Simulation summary

[MACE-MPA-0 (machine-learned potential)] In3AsSb2 (I-4m2), +0.75% equibiaxial strain in (100): strain-induced change in total energy = 0.938 meV/atom, mean in-plane stress (negative in compression) = 0.593 GPa
[DFT (PBEsol)] tantalum phosphide (I41md): cell volume per atom = 15.5 Å3/atom
[DFT (PBEsol)] ZrSiO4 (F-43m), on the lattice of TiSiO4: average nearest-neighbor distance ⟨dNN⟩ = 1.624 angstrom, mean distance between the zirconium site and the 4 closest atoms = 1.855 angstrom
[MACE-MPA-0 (machine-learned potential)] CoPd2Fe (Cm): Hill shear modulus = 56.83 GPa, E_VRH = 152.3 GPa, ν (Hill average) = 0.340, aggregate compressional wave velocity VP = 4.875 km/s, transverse elastic wave velocity in the polycrystal = 2.402 km/s, Debye temperature derived from elastic moduli = 334.7 K
[MACE-MPA-0 (machine-learned potential)] RuCoNiSi6 (P3m1): cell volume per atom = 13.8 Å3/atom
[DFT (PBE)] CsRbTiCl6 (F-43m) (remark: doubtful): CBM effective mass = 3.20 m0
[DFT (PBEsol)] yttrium tantalate (P21), +2.4% (001) biaxial strain, out-of-plane dimension fixed: CBM effective mass = 1.41 m0
[DFT (r2SCAN)] Cr3AlB4 (Pmmm), under uniaxial strain of +3% in the [010] direction: density of electronic states g(E) within roughly 0.2 eV on either side of the Fermi level = 0.432 states/eV per atom
[r2SCAN+D3(BJ)] As2S3, sheet: IP = 5.84 eV
[DFT (PBEsol)] VSe2, sheet, -0.5% uniaxial strain along a shortest lattice vector (remark: not the ground state; doubtful): net magnetization = 0.08 Bohr magnetons per atom
[DFT (r2SCAN)] Cs2CuAlBr6 (Fm-3m): formation energy per atom = -1.48 eV/atom
[DFT (PBEsol)] Y2NAs (P3m1), on the lattice of La2NAs: theoretical energy band gap = 0.64 eV
[RPBE] SbPbPCl, 2D sheet (remark: doubtful): workfunction = 3.67 eV
[PET-OMAD-S (machine-learned potential)] WMoRu6 (P-6m2), -2.25% uniaxial strain along [1-100], other dimensions held: strain-induced change in total energy = 11.01 meV/atom, uniaxial normal stress (compression negative) = -11.91 GPa
[MACE-MPA-0 (machine-learned potential)] BaEuAl8 (Cmmm): B0 = 56 GPa
[DFT (PBE)] Ba2ZrHfO6 (P4/mmm), P4/mmm symmetry prior to optimization: unit cell dimension a = 4.218 angstrom, c = 8.439 angstrom, theoretical density = 7.082 g cm⁻³, average nearest-neighbor distance ⟨dNN⟩ = 2.278 angstrom, shortest Zr nearest-neighbor distance = 2.109 angstrom